DFT (r2SCAN) gives Pd2AuZn3 (P4/mmm) a worst-axis ρ$_{0λ}$ of 10.9 ×10⁻¹⁶ Ω m².

DFT (r2SCAN) gives LiZnVO4 (Imma) a m$_{e}$* along a of 4.2 m_e, a m$_{e}$* along b of 6.1 m_e and an effective mass of electrons along the crystallographic c axis of 9.1 m_e.